First-principles data

crystal & space group & functional & remark & electron effective mass [mₑ] \\
\hline
La₂YTl₃Se₆ & #12 & MS-B86bl & - & 0.75 \\
Ga₂AlN₂P & #44 & r²SCAN & - & 0.18 \\
Rb2TeO4 & I-42m & r²SCAN & - & 0.75 \\
ordered BiSBr₀.₅I₀.₂₅Cl₀.₂₅ & #42 & LDA & - & 0.17 \\
ordered Mg₀.₂₅Zn₀.₇₅S₀.₅Te₀.₅ & #160 & LDA & doubtful: the gap is so narrow that the bands may be inverted & 0.11 \\
OsAsSb & #31 & TASK & - & 0.66 \\
MgPb₂SnTeS₃ & #6 & HSE & doubtful & 0.23 \\
CsRb₂Au₃Sb₂ & #166 & PBEsol+D3 & doubtful & 0.34 \\
Cu2InGaO4 & P2/m & vdW-DF-C09 & - & 0.43 \\
B₂Al₂PSb₂As & #5 & r2SCAN-L & - & 0.22 \\
Y₂LuF₃Br₆ & #12 & r2SCAN+D3(BJ) & - & 0.74 \\
ordered K₀.₅Rb₀.₅AlSe₂ & #6 & GGA-PBEsol & - & 0.29 \\